{"compound": "LaNiBi", "space_group": "P6_3/mmc", "system": "Cd_Bi defect, site fraction 1/12", "method": "DFT-r2SCAN", "density of electronic states g(E) within roughly 0.4 eV on either side of the Fermi level [states/eV per atom]": 0.518}
{"compound": "Hf3S4Te2", "space_group": "P3m1", "system": "neutral V_Hf defect (site 2 of 3), supercell size: 36 atoms, reference: pure elements", "method": "DFT-r2SCAN", "remark": "doubtful: it includes the strain energy of another functional's geometry", "ΔEf [eV]": 7.81}
{"compound": "TiNb2Cu", "space_group": "P4mm", "method": "PET-MAD-S 1.6 (machine-learned potential)", "elastic stiffness constant C44 [GPa]": 44.93, "Poisson's ratio (Voigt–Reuss–Hill average)": 0.363, "longitudinal wave velocity of the polycrystalline aggregate [km s⁻¹]": 4.932, "polycrystalline shear wave velocity [km s⁻¹]": 2.285, "elastic Debye temperature θD [K]": 303.2}
{"compound": "Rb2ZrCl4Br2", "space_group": "I4/m", "method": "GAM", "remark": "doubtful", "CBM effective mass [m_e]": 2.38}
{"compound": "La4Bi2AsTe", "space_group": "P2/m", "method": "DFT-PBEsol", "density of electronic states g(E) within roughly 0.4 eV on either side of the Fermi level [states/eV per atom]": 0.359}
{"compound": "MnCo2Al3 (110)", "space_group": "P4/mmm", "system": "8.0 Å thick", "method": "DFT-r2SCAN", "remark": "doubtful", "E_surf [J/m²]": 2.07}
{"compound": "Hf2AlN", "space_group": "R-3m", "method": "DFT-HSE06", "remark": "doubtful: it includes the strain energy of another functional's geometry", "E_f [eV/atom]": -1.06}
{"compound": "Si2CGe (100)", "space_group": "Fmm2", "system": "5.2 Å thick", "method": "DFT-r2SCAN", "CBM depth below vacuum [eV]": 4.78}
{"compound": "CaYAuAg", "space_group": "F-43m", "method": "DFT-r2SCAN", "lattice constant a [Å]": 7.208}
{"compound": "Ca5Mg4Y", "space_group": "P4/mmm", "system": "(101) surface, 11.4 Å film", "method": "DFT-r2SCAN", "workfunction [eV]": 3.04}
{"compound": "Ag2Cu5 (11-20)", "space_group": "R-3m", "system": "6.7 Å thick", "method": "DFT-r2SCAN", "workfunction [eV]": 4.27}
{"compound": "TaMoN", "space_group": "P4/nmm", "system": "Mn_Ta defect, site fraction 1/8", "method": "DFT-r2SCAN", "density of electronic states g(E) within roughly 0.4 eV on either side of the Fermi level [states/eV per atom]": 0.281, "spin polarisation near the Fermi level [%]": 10.26, "net spin magnetic moment per cell [Bohr magnetons]": 4.205, "largest atomic spin magnetic moment [Bohr magnetons]": 3.980}
{"compound": "InAl2NP2", "space_group": "Imm2", "method": "SevenNet-0 (machine-learned potential)", "mean atomic volume [Å³ per atom]": 18.7}
{"compound": "SrMgRh2Ge2", "space_group": "P4mm", "method": "DFT-r2SCAN", "density of electronic states g(E) within roughly 0.4 eV on either side of the Fermi level [states/eV per atom]": 0.378}
{"compound": "TaW3N4 (11-20)", "space_group": "P-6m2", "system": "4.3 Å thick", "method": "r2SCAN+SOC", "remark": "doubtful: it includes the strain energy of another functional's geometry", "E_surf [J/m²]": 2.37}
{"compound": "MgZr2In", "space_group": "P4/mmm", "method": "DFT-HSE06", "calculated Eg [eV]": 0.00}
{"compound": "ZnTiF6", "space_group": "P-31c", "system": "Hf substituting for Ti, 1 in 6", "method": "DFT-HSE06", "calculated largest energy gap near the Fermi level [eV]": 6.766, "calculated electronic gap between occupied and empty levels [eV]": 6.766}
{"compound": "YCuAl2", "space_group": "C2/m", "system": "neutral V_Al defect, supercell size: 36 atoms, reference: pure elements", "method": "MACE-MPA-0 (machine-learned potential)", "ΔEf [eV]": 1.77}
{"compound": "Ag2In2STe2Se", "space_group": "C2", "method": "TM", "remark": "doubtful: this method may have relaxed the cell to another structure than the given one", "E_f [eV/atom]": -0.26}
{"compound": "Mg2Pd3Sn3 (10-11)", "space_group": "P6_3/mcm", "system": "10.9 Å thick", "method": "DFT-r2SCAN", "workfunction [eV]": 4.26}
{"compound": "NaCu4S4 (11-20)", "space_group": "P-3m1", "system": "3.8 Å thick", "method": "DFT-r2SCAN", "workfunction [eV]": 4.31}
{"compound": "Fe4PtPd2Ni3 (110)", "space_group": "P4mm", "system": "5.5 Å thick", "method": "DFT-HSE06", "density of electronic states g(E) within roughly 0.2 eV on either side of the Fermi level [states/eV per atom]": 0.278, "spin polarisation near the Fermi level [%]": -9.93, "largest atomic spin magnetic moment [Bohr magnetons]": 3.481}
{"compound": "La2MnPd3Sb4", "space_group": "C222", "method": "v2-sregTM", "remark": "not the ground state", "density of electronic states g(E) within roughly 0.4 eV on either side of the Fermi level [states/eV per atom]": 0.517, "spin polarisation near the Fermi level [%]": -27.82, "largest atomic spin magnetic moment [Bohr magnetons]": 3.621}
{"compound": "α-quartz SiO2", "space_group": "P3221", "system": "Na substituting for Si, 5.56% Na", "method": "LC-ωPBE", "remark": "doubtful: the cell's symmetry or starting geometry may have kept it from a lower structure", "calculated largest energy gap near the Fermi level [eV]": 5.577, "calculated electronic gap between occupied and empty levels [eV]": 5.577, "net spin magnetic moment per cell [Bohr magnetons]": 3, "largest atomic spin magnetic moment [Bohr magnetons]": 0.734, "lab value": "undoped SiO2 (quartz, P3121): band gap = 9.0 eV (approximate)"}
{"compound": "Ga2SSeTe (010)", "space_group": "Cm", "system": "5.8 Å thick", "method": "GW (G0W0@r2SCAN)", "calculated min. direct gap [eV]": 3.820}
{"compound": "hexagonal delafossite ScCuO2", "system": "Si_O defect, site fraction 1/16", "method": "vdW-DF2", "remark": "doubtful: it includes the strain energy of another functional's geometry", "substitution energy E_sub [eV]": 8.26}
{"compound": "MnCo2Ga4", "space_group": "P4/mmm", "system": "neutral V_Mn defect, supercell of 28 atoms", "method": "r2SCAN+rVV10", "remark": "doubtful", "density of electronic states g(E) within roughly 0.4 eV on either side of the Fermi level [states/eV per atom]": 0.488, "largest atomic spin magnetic moment [Bohr magnetons]": 3.326}
{"compound": "VFe6Ga", "space_group": "P4/mmm", "system": "Zn_Ga defect, site fraction 1/4", "method": "DFT-r2SCAN", "remark": "doubtful", "lattice constant a [Å]": 4.064, "cell length c [Å]": 5.876, "average distance from the impurity site to the 8 nearest atoms [Å]": 2.515, "atomic volume change ΔΩ/Ω0 [%]": 0.042}
{"compound": "ordered PbSe0.375Te0.625", "space_group": "Pmm2", "system": "neutral V_Te defect (site 1 of 3), supercell size: 32 atoms, reference: pure elements", "method": "DFT-r2SCAN", "ΔEf [eV]": 2.26}
{"compound": "Mg2Rh4AlSi", "space_group": "P4/mmm", "method": "MACE-MPA-0 (machine-learned potential)", "mean atomic volume [Å³ per atom]": 13.9}
{"compound": "LiAgPb2Cl6", "space_group": "R3", "system": "neutral Cl vacancy (site 1 of 2), 40-atom cell", "method": "AM05", "calculated largest energy gap near the Fermi level [eV]": 1.265, "calculated electronic gap between occupied and empty levels [eV]": 0.315}
{"compound": "KEuPdO3", "space_group": "C2/m", "system": "Pb substituting for Eu, 1 in 6", "method": "PBE0-1/3", "calculated largest energy gap near the Fermi level [eV]": 2.122, "calculated electronic gap between occupied and empty levels [eV]": 2.122, "net spin magnetic moment per cell [Bohr magnetons]": 29, "largest atomic spin magnetic moment [Bohr magnetons]": 5.971}